According to Boltzmann equation in the hybrid HSE06, with Mg's mass set to 118.7, chalcopyrite MgP2Sn (temperature: 300, mass of: Mg, mass: 118.7) has a relative coherence contribution to the lattice thermal conductivity at 300 K (BTE, HSE06, mass of one element modified) of 0.39 %, a relative contribution of four-phonon processes to the scattering of heat-carrying modes at 300 K, from the HSE06 Boltzmann transport equation with the atomic mass of one element modified of 11.4 %, a Λ50% of κL accumulation (300 K, BTE, HSE06, one element's mass changed) of 437.1 nm, a HSE06 phonon BTE thermal conductivity in the a direction at 300 K with a modified mass for one atomic species of 24.23 W m⁻¹ K⁻¹, a lattice thermal conductivity along the b axis at 300 K from the Boltzmann transport equation in HSE06 with the atomic mass of one element changed of 24.23 W m⁻¹ K⁻¹ and a lattice thermal conductivity along the c axis at 300 K (BTE, HSE06) with the atomic mass of one element altered of 26.70 W m⁻¹ K⁻¹.

At the r2SCAN level, intermetallic PdAu2Ga3 (No. 26) shows a shear elastic modulus of 38 GPa and a Young's modulus E of 103 GPa.

At the r2SCAN+rVV10 level, intermetallic Sc2Ni (No. 227) shows a mean atomic volume of 18.1 Å³ per atom.

At the r2SCAN level, Ca3BN3 (P4/mmm) shows a B0 of 88 GPa.

According to HSEsol, MgCdZn2Te4 (magnesium cadmium zinc telluride) (No. 121) has a theoretical minimum vertical gap between the valence and conduction bands of 2.16 eV, a theoretical Eg^SOC of 1.86 eV, a calculated density of 5.27 g/cm3 and an energy above the convex hull of competing phases of 15 meV per atom.

At the r2SCAN level, Cu2S2Se2SiZn (No. 5) shows a calculated density of 4.73 g/cm3, an energy above the convex hull of competing phases of 10 meV per atom and a cohesive energy Ec of 3.69 eV/atom.

According to r2SCAN, Mg3WN4 (magnesium tungsten nitride) (No. 31) has a phononic thermal conductivity κph parallel to the crystallographic a axis at 300 K from the BTE at the r2SCAN level of 38.73 W m⁻¹ K⁻¹, a b-axis lattice thermal conductivity at 300 K from the Boltzmann transport equation with r2SCAN of 31.69 W m⁻¹ K⁻¹, a c-axis κ_lat at 300 K from first-principles Boltzmann transport (r²SCAN) of 41.82 W m⁻¹ K⁻¹, a thermal-conductivity-weighted median phonon mean free path at 300 K from r2SCAN BTE calculations of 206.8 nm, a κL (avg., isotopically pure, 300 K, r2SCAN-BTE) of 38.81 W m⁻¹ K⁻¹ and a Γ_4ph/Γ_total of heat-carrying phonons at 300 K (r2SCAN, BTE) of 2.2 %.

According to r2SCAN, the (011) facet of SrCuScTe3 (strontium copper scandium telluride) (No. 63) has an IP of 4.81 eV.

At the r2SCAN+U level, B3LaNiO7 (No. 67) shows a mean atomic volume of 9.1 Å³ per atom.

According to r2SCAN+D4, for the best-conducting or the mean polarisation, SbSc4Te3 (No. 194) (remark: above a zero of ε1 at 1.39 eV that is too damped to count) has a first plasmon energy Ep (best-conducting or mean polarisation) of 16.39 eV.

At the HSE06 with spin-orbit coupling where it matters, at 300 K level, alpha-SSn shows a valence-band DOS effective mass md* from HSE06 of 1.02 m0 and a density of states effective mass for electrons mde with the HSE06 hybrid functional of 0.42 m0.

At the r2SCAN+U level, CaMg14VO16 (P4/mmm) shows a shear elastic modulus of 125 GPa and a Young's modulus E of 299 GPa.

According to r2SCAN, intermetallic LuPdGa (No. 62) has a magnetic moment per atom of 0.00 Bohr magnetons per atom.

According to r2SCAN, the (001) facet of MgZn3Te4 (magnesium zinc telluride) (No. 121) has a surface energy per unit area of 0.41 J m-2.

According to r2SCAN, AlSbTeZn (No. 26) has a B0 of 52 GPa.

At the r2SCAN level, GaAlO2 (gallium aluminum oxide) (No. 166) shows a ΔEf of -2.41 eV/atom.

At the HSE06 level, Sn3WO6 (tin tungsten oxide) (No. 173) shows a theoretical band-gap energy of 2.57 eV.

According to anisotropic Eliashberg theory in r2SCAN, KRhAs (P4/nmm) has a superconducting transition temperature from anisotropic Eliashberg theory in r2SCAN, including any correction for spin-orbit coupling of 0.2 K.

According to r2SCAN, the (10-2) surface of Na3CrF6 (P21/c) (remark: perhaps lowered by a distortion) has a surface energy per unit area of 0.52 J m-2.

At the r2SCAN level, Hf3MoC4 (R-3m) shows a current spin polarization (I_maj − I_min)/(I_maj + I_min) of 0.00 %, a minimum plasma energy ħω_p over all directions of 2.81 eV, a plasma frequency maximized over polarization directions of 2.85 eV, a ρλ product of 28.8 10⁻¹⁶ Ω m², a resistivity × electron MFP, best axis of 27.3 10⁻¹⁶ Ω m² and a worst-axis ρλ product of 32.3 10⁻¹⁶ Ω m².

At the isotropic Eliashberg theory in r2SCAN level, Ti3Al2O (P4132) shows a r2SCAN superconducting transition temperature from isotropic Eliashberg theory including any spin-orbit correction of 0.0 K.

At the r2SCANh level, Ga2AlN3 (gallium aluminum nitride) (No. 44) shows an ion-clamped dielectric constant of 4.81, a lowest optical phonon frequency at Γ of 183 cm^-1 and a maximum zone-center phonon frequency with LO-TO splitting of 829 cm^-1.

At the r2SCAN level, Fe5Co6Si (iron cobalt silicide) (No. 71) shows a calculated density of 8.10 g/cm3, an energy above the convex hull of competing phases of 13 meV per atom, a cohesive energy Ec of 4.96 eV/atom and a DOS(EF) of 0.28 per eV per atom.

According to phonons alone in r2SCAN, at 300 K, intermetallic CaCuIn5 (No. 123) has a r2SCAN electron mean free path at 300 K, including any spin-orbit correction of 7.9 nm and an electron-phonon resistivity ρe-ph at T = 300 K of 15.85 μΩ-cm.